compound; space group; system; theory; remark; result
Co8Mo8VTi15; #216; -; r2SCAN; -; lattice constant a 12.16 Å
CoFe3; #129; neutral Co vacancy (VCo), 32-atom host supercell; r2SCAN+rVV10; -; "density of states N(E) averaged over approximately EF ± 0.4 eV 0.453 states/eV per atom; near-EF spin polarization -42.42 %; total spin magnetic moment of the cell 78.21 μB; maximum local spin moment 2.992 μB"
Ir3MnLa2; #166; neutral Ir vacancy (VIr), relative to the pure elements, supercell of 24 atoms; optB86b-vdW; doubtful: it includes the strain energy of another functional's geometry; energy of formation 2.58 eV
Ti2K2O5; #12; P incorporated on the O sublattice (PO) (next to 1 Ti), site fraction 1/20; RS-DDH; -; "theoretical gap between the highest occupied and lowest unoccupied levels 2.690 eV; total spin magnetic moment of the cell 1 μB; maximum local spin moment 0.357 μB"
(100)-oriented Ga3In2As3Sb2 surface; #44; 4.2-Å-thick slab; r2SCAN; -; surface energy σ 0.43 J/m²
(110)-oriented SnRhTe surface; #14; 8.8-Å-thick slab; HSE06; -; theoretical minimum vertical band gap 0.434 eV
Al6Zn2Rh; #189; -; HSE06; -; density of states N(E) averaged over approximately EF ± 0.2 eV 0.252 states/eV per atom
InScTe3; #36; -; r2SCAN; -; effective mass of electrons 0.48 m_0